Simulation summary

According to r2SCAN, a Ga atom (bonded to 4 O; 2.42 Å from the defect) at interstitial H (charge +1; as a hydroxyl; nearest metals Ga at 2.4 Å, Zn at 2.5 Å, Zn at 2.7 Å, Zn at 2.7 Å and Zn at 3.2 Å) in amorphous InGaZnO4 of low density (4.75 g/cm³) (remark: such values missed their lab check; a learned potential made the glass; the sign means little, as η is near 1) has a nuclear quadrupole coupling constant C_Q of ⁷¹Ga of -18.0 MHz and an EFG asymmetry parameter η of 0.94.
At the LAK on r2SCAN geometries level, a Ga atom (bonded to 5 O; 3.02 Å from the defect) at interstitial H (charge +1; as a hydroxyl; nearest metals Ga at 2.3 Å, Ga at 2.4 Å, Ga at 2.4 Å, Ga at 2.8 Å and Ga at 3.0 Å) in amorphous Ga2O3 (remark: such values missed their lab check; a learned potential made the glass; the sign means little, as η is near 1) shows a nuclear quadrupole coupling constant C_Q of ⁷¹Ga of 15.3 MHz.
According to r2SCAN, a Ga atom (bonded to 4 O; 3.20 Å from the defect) at interstitial H (charge +1; as a hydroxyl; nearest metals In at 2.7 Å, Ga at 2.9 Å, In at 2.9 Å, Ga at 3.2 Å and Ga at 3.3 Å) in amorphous In-Ga-Zn oxide (In:Ga:Zn = 1:2:1) (remark: such values missed their lab check; a learned potential made the glass; includes a lasting rearrangement of the glass) has a nuclear quadrupole coupling constant C_Q of ⁷¹Ga of 15.1 MHz and an EFG asymmetry parameter η of 0.44.
According to LAK on r2SCAN geometries, a Ga atom (bonded to 5 O; 3.51 Å from the defect) at interstitial H (charge -1; as a hydroxyl; nearest metals Ga at 2.6 Å, In at 2.7 Å, In at 2.8 Å, In at 2.9 Å and Zn at 2.9 Å) in amorphous In-Ga-Zn oxide (In:Ga:Zn = 1:4:1) (remark: such values missed their lab check; a learned potential made the glass; metals trap two of the electrons, and in HSE06 such forms are almost never as stable as charge +1; includes a lasting rearrangement of the glass; the sign means little, as η is near 1) has a nuclear quadrupole coupling constant C_Q of ⁷¹Ga of -15.2 MHz.
According to LAK on r2SCAN geometries, a Ga atom (bonded to 4 O; 3.75 Å from the defect) at an O vacancy holding one H (charge -1; as H on metal; the missing O was bonded to 2 In and 2 Zn; nearest metals In at 2.1 Å, Zn at 2.2 Å, Zn at 2.3 Å, In at 2.4 Å and In at 2.8 Å) in amorphous In-Ga-Zn oxide (In:Ga:Zn = 4:2:3) (remark: such values missed their lab check; a learned potential made the glass; it may ionize in a larger cell; metals trap two of the electrons, and in HSE06 such forms are almost never as stable as charge +1) has a nuclear quadrupole coupling constant C_Q of ⁷¹Ga of -18.9 MHz.
At the r2SCAN level, a Ga atom (bonded to 4 O at 1.82 to 1.86 Å) in amorphous In-Ga oxide (In:Ga = 1:1) (defect-free, quenched sample 3) (remark: such values missed their lab check; a learned potential made the glass) shows a nuclear quadrupole coupling constant C_Q of ⁷¹Ga of 13.9 MHz and an EFG asymmetry parameter η of 0.62.
At the LAK on r2SCAN geometries level, a Ga atom (bonded to 4 O; to 5 O without the defect; 3.82 Å from the defect) at interstitial H (charge +1; as a hydroxyl; nearest metals Ga at 2.3 Å, Ga at 2.4 Å, Ga at 2.5 Å, Ga at 2.8 Å and Ga at 3.4 Å) in amorphous indium gallium oxide with an atomic In:Ga ratio of 1:5 (remark: such values missed their lab check; a learned potential made the glass; includes a lasting rearrangement of the glass; the sign means little, as η is near 1) shows a nuclear quadrupole coupling constant C_Q of ⁷¹Ga of 23.8 MHz.
According to LAK on r2SCAN geometries, a Ga atom (neighbours O at 1.83, 1.89 and 1.89 Å; H at 1.62 Å; nearest metal Zn at 3.13 Å; 1.62 Å from the defect) at an O vacancy holding one H (charge -1; as H on metal; the missing O was bonded to 1 In, 1 Ga and 1 Zn; nearest metals Ga at 1.8 Å, Zn at 2.1 Å, In at 2.7 Å, In at 3.0 Å and Zn at 3.0 Å) in In-Ga-Zn oxide (amorphous, 5:1:6 metal atomic ratio) (remark: such values missed their lab check; a learned potential made the glass; it may ionize in a larger cell; metals trap two of the electrons, and in HSE06 such forms are almost never as stable as charge +1; includes a lasting rearrangement of the glass; the sign means little, as η is near 1) has a nuclear quadrupole coupling constant C_Q of ⁷¹Ga of 17.7 MHz and an EFG asymmetry parameter η of 0.99.
According to LAK on r2SCAN geometries, a Ga atom (bonded to 4 O; 3.81 Å from the defect) at an O vacancy (charge +2; the missing O was bonded to 1 In and 2 Ga; nearest metals Ga at 2.3 Å, In at 2.3 Å, Ga at 2.8 Å, Ga at 3.2 Å and Ga at 3.2 Å) in In-Ga-Zn oxide (amorphous, 1:3:2 metal atomic ratio) (remark: such values missed their lab check; a learned potential made the glass; the sign means little, as η is near 1) has a nuclear quadrupole coupling constant C_Q of ⁷¹Ga of 18.3 MHz.
According to r2SCAN with semicore states, a Ga atom (bonded to 4 O at 1.80 to 1.89 Å) (the lower in coupling of 2 such) in In-Ga-Zn oxide (amorphous, 2:2:1 metal atomic ratio) (quenched sample no. 4, free of defects) (remark: such values missed their lab check; a learned potential made the glass) has a nuclear quadrupole coupling constant C_Q of ⁷¹Ga of -18.5 MHz.
According to r2SCAN, a Ga atom (bonded to 4 O; 2.59 Å from the defect) at interstitial H (charge -1; as a hydroxyl; nearest metals Zn at 2.5 Å, In at 2.6 Å, Ga at 2.6 Å, Zn at 2.6 Å and Zn at 2.7 Å) in In-Ga-Zn oxide (amorphous, 2:1:2 metal atomic ratio) (remark: such values missed their lab check; a learned potential made the glass; it may ionize in a larger cell; metals trap two of the electrons, and in HSE06 such forms are almost never as stable as charge +1; the sign means little, as η is near 1) has a nuclear quadrupole coupling constant C_Q of ⁷¹Ga of -14.4 MHz and an EFG asymmetry parameter η of 0.99.
According to r2SCAN, a Ga atom (bonded to 5 O at 1.85 to 2.13 Å) in In-Ga-Zn oxide (amorphous, 4:1:1 metal atomic ratio) (quenched sample no. 4, free of defects) (remark: such values missed their lab check; a learned potential made the glass; the sign means little, as η is near 1) has a nuclear quadrupole coupling constant C_Q of ⁷¹Ga of 13.6 MHz and an EFG asymmetry parameter η of 0.98.
According to HSE06 on r2SCAN geometries, a Ga atom (bonded to 4 O; 3.27 Å from the defect) at an O vacancy holding one H (charge +1; as H on metal; the missing O was bonded to 1 Ga and 2 Zn; nearest metals Ga at 1.8 Å, Zn at 1.9 Å, Zn at 2.3 Å, Zn at 2.6 Å and Ga at 3.3 Å) in In-Ga-Zn oxide (amorphous, 1:3:6 metal atomic ratio) (remark: such values missed their lab check; a learned potential made the glass) has a nuclear quadrupole coupling constant C_Q of ⁷¹Ga of 26.4 MHz.